Within diffusion Monte Carlo on cohesion (with LDA's fixed nodes, against r2SCAN), chalcopyrite magnesium silicon nitride is found to have a DMC correction to E_coh of -0.01 eV atom⁻¹.
Within r2SCAN, the (100) surface of Fe3In3Sn4 in Im-3m is found to have a work function Φ of 4.23 eV.